Simulation summary

interstitial F at the coincidence interface of tetragonal MoSi2(110) with two sheets of graphene, one solute atom per 0.71 nm², matched at 4:13 surface cells, rotated by 13.9°, graphene strained by 2.1% and 1.8% by r2SCAN+rVV10 (remark: not checked against measurements; an idealized interface, with no sites tried inside the graphene) → free-surface segregation energy from an interstitial site in bulk MoSi2 (negative if bound), solute on the MoSi2 fracture surface -6.20 eV
interstitial B at the coincidence interface of tetragonal MoSi2(110) with Ru(0001), one solute atom per 1.24 nm², matched at 7:19 surface cells, rotated by 4.2°, Ru strained by 1.6% and 1.3% by r²SCAN (remark: not checked against measurements; an idealized interface, with no sites tried inside the Ru; the conductor would break within itself first) → free-surface segregation energy from an interstitial site in bulk MoSi2 (negative if bound), solute on the MoSi2 fracture surface -1.52 eV